Simulation summary

PBE0-D3(BJ) predicts that gaseous BH3(NCMe) (NCMe: acetonitrile) has a molecular dipole moment of 7.28 D, an orbital energy of the HOMO of -7.66 eV, a calculated ΔE$_{HOMO}$-LUMO of 6.96 eV, a zero-point vibrational energy of 202.3 kJ mol⁻¹, a standard molar entropy S°_m(298 K) of 297 J/(mol K) and a harmonic wavenumber of the most intense infrared absorption of 2510 cm-1.